Calculated properties

Q: What does r2SCAN give for ZnLiCsS2 (I-4m2, No. 119)?
A: The bulk modulus is 33 GPa.

Task: estimate the r2SCAN result for Cu2Ga3Al (P-4m2).
Answer: bulk modulus 97 GPa

Q: What does r2SCAN give for Y4N3S (P63/mmc, No. 194)?
A: The bulk modulus is 143 GPa.

Q: What does r2SCAN+rVV10 give for YCdInCl6 (P-31c)?
A: The bulk modulus is 20 GPa.

Task: estimate the r2SCAN result for CsYMo2O8 (P2/c).
Answer: bulk modulus 39 GPa

Q: What does r2SCAN give for ScPdCuO4 (Imma, No. 74)?
A: The bulk modulus is 162 GPa.

Q: What does r2SCAN+rVV10 give for SrBa3S4 (Cmmm, No. 65)?
A: The bulk modulus is 48 GPa.

Q: What does r2SCAN give for RhAgS2 (P21/m, No. 11)?
A: The bulk modulus is 98 GPa.

Task: estimate the r2SCAN result for Cr6TbGe6 (Amm2, No. 38).
Answer: bulk modulus 83 GPa

Task: estimate the r2SCAN result for Ga2Cu2La (I4/mmm, No. 139).
Answer: bulk modulus 92 GPa

Q: What does r2SCAN give for CaIr2GaP (P4/nmm)?
A: The bulk modulus is 165 GPa.

Task: estimate the r2SCAN result for Sb3O4F (P21/c, No. 14).
Answer: bulk modulus 24 GPa